Simulation summary

LuGa<sub>2</sub> (space group Imma, #74) | r2SCAN meta-GGA | modulus of elasticity in shear 56.3 GPa | elastic modulus 139 GPa | Poisson's ratio σ 0.23 | crystallographic density D<sub>x</sub> 9.20 g/cc | bulk modulus under hydrostatic loading 85.6 GPa | universal anisotropy index A^U 0.35
C4H20FO4P (space group I41/a) | r2SCAN+rVV10 | average QTAIM atomic volume of C 12.6 Å^3 | average QTAIM atomic volume of H 4.0 Å^3 | average QTAIM atomic volume of P 6.1 Å^3 | average QTAIM atomic volume of O 18.6 Å^3 | average QTAIM atomic volume of F 15.2 Å^3